crystal, space group, case, functional, remark, WF [eV]
SrAl2As2, P63/mmc, "(11-20) surface, 6.0 Å film", vdW-DF2, -, 4.24
vanadium nickel germanide VNiGe, Pnma, "(110) slab, 4.6 Å film", HSE06, -, 4.58
Zr5Cu2Al, I4/mmm, "(100) surface, 8.6 Å film", PBEsol, -, 3.76
Sr2Zn3 intermetallic, Cmce, "(110) slab, 5.0 Å film", r2SCAN, -, 2.29
TiNb2Ru3 intermetallic, P-3m1, "(11-20) slab, 4.4 Å film", AM05, -, 3.95
Ti5Cu intermetallic, Cmmm, "(100) slab, 6.0 Å film", HSE12, -, 3.81
gallium tin telluride GaSnTe, R-3m, "2D sheet, 1 layer", vdW-DF-cx, -, 4.34
magnesium iridium platinum silicide Mg4IrPtSi2, P-6m2, "(11-20) slab, 10.5 Å film", rMS-RPBEl, -, 4.16
gold indium antimonide Au3In4Sb2, Immm, "(010) slab, 9.4 Å film", HSE06, -, 4.47
Sr4ZnIn, P4/mmm, "(110) surface, 8.4 Å film", HSE06, -, 2.83
BaPdZn2, R3m, "(11-20) surface, 6.6 Å film", rev-vdW-DF2, -, 3.09
YAgAl intermetallic, P-6m2, "(11-20) slab, 9.1 Å film", r2SCAN, "doubtful: the cells may differ in a second way, such as a distortion that only some of them made, so their differences needn't come from the stated change", 3.87
(100) La5PAs4 surface, Immm, 6.5 Å film, LDA, -, 3.46
iron cobalt boride FeCo2B, Pnma, "(010) slab, 16.3 Å film", PBEsol, -, 4.33
Ba3Mg2Zn intermetallic, P4/mmm, "(110) slab, 11.6 Å film", r2SCAN+SOC, -, 2.44
titanium cobalt selenide Ti6CoSe2, P-62m, "(10-10) slab, 5.9 Å film", r2SCAN, -, 3.78